Q: What does HSE06 give for C15 Laves phase TaV2?
A: The formation energy per atom is -0.15 eV atom⁻¹.